Simulation summary

We ran optB88-vdW on TiCu2Ni3 (Imm2) and found that its theoretical band gap is 0.00 eV.
When TiTaAlN (P-6m2) is calculated with HSE12s+SOC, the theoretical band gap is 0.00 eV.
We ran LDA on RuRh2CoAl4 (C2/m) and found that its theoretical band gap is 0.00 eV.
When FrNa2AsS4 (I-42m) is calculated with HISS, the theoretical band gap is 3.79 eV.